Computed values

formula; space group; case; method; electron affinity [eV]
(010)-oriented ordered Sn0.5Ge0.5N surface; Ima2; 7.8 Å film; RPBE; 3.25